According to r2SCAN, TaMoC$_{2}$ (C2/m, monoclinic) has a volume of 11 Å³/atom.
At the PET-OMAD-S (machine-learned potential) level, SbSe$_{3}$ (P4/mmm, tetragonal) (remark: without LO-TO splitting) shows a top optical phonon of 112 cm-1.
At the PBE level, GaAlP2 (P3m1) shows a volume of 21 Å³/atom.
At the PET-OMat-S (machine-learned potential) level, epsilon-TiH2 (I4/mmm) (-0.5% biaxial strain in the (110) plane) shows an energy relative to the unstrained cell of 0.076 meV/atom and a mean in-plane stress, positive in tension of -0.336 GPa.